{"compound": "RuTlTeO6", "space_group": "P312", "system": "(11-20) face, 7.9 Å slab", "method": "HISS", "magnetic moment per atom [μB per atom]": 0.0}